Within r²SCAN, AlNiPt<sub>2</sub> (space group I4/mmm, no. 139) is found to have a colour CIELAB (L*) of 81, a colour CIELAB (a*) of -1, a colour CIELAB (b*) of 0.00 and a colour CIELAB (C*) of 1.
Within r²SCAN, indium metal (space group I4<sub>1</sub>/acd, no. 142) is found to have a colour CIELAB (L*) of 95, a colour CIELAB (a*) of -1, a colour CIELAB (b*) of 1 and a colour CIELAB (C*) of 1.
IrMg<sub>2</sub>Ni<sub>3</sub> (space group R-3m, no. 166) was studied in r²SCAN, where its colour CIELAB (L*) equals 84, its colour CIELAB (a*) equals 0.00, its colour CIELAB (b*) equals 3 and its colour CIELAB (C*) equals 3.
Y2SnSb (space group Cmcm) was studied in r2SCAN+rVV10, where its colour CIELAB (L*) equals 71, its colour CIELAB (a*) equals 2, its colour CIELAB (b*) equals -2 and its colour CIELAB (C*) equals 3.
Ag2AsTeS4 (space group P1) was studied in r2SCAN+rVV10, where its colour CIELAB (L*) equals 59, its colour CIELAB (a*) equals -3, its colour CIELAB (b*) equals -2 and its colour CIELAB (C*) equals 3.
Within r²SCAN, MgN<sub>4</sub>Ti<sub>3</sub> (space group Cmmm, no. 65) is found to have a colour CIELAB (L*) of 51, a colour CIELAB (a*) of 1, a colour CIELAB (b*) of -10 and a colour CIELAB (C*) of 10.
Rh<sub>4</sub>SbSn<sub>3</sub> (space group Pm, no. 6) was studied in r²SCAN, where its colour CIELAB (L*) equals 78, its colour CIELAB (a*) equals 0.00, its colour CIELAB (b*) equals 7 and its colour CIELAB (C*) equals 7.
Within r²SCAN, Al<sub>3</sub>Mg<sub>4</sub> (space group P6/mmm, no. 191) is found to have a colour CIELAB (L*) of 95, a colour CIELAB (a*) of -1, a colour CIELAB (b*) of 3 and a colour CIELAB (C*) of 3.